LAK gives a freestanding sheet of Zr₂Sn₂Se₅S₃ a calculated band gap of 0.37 eV.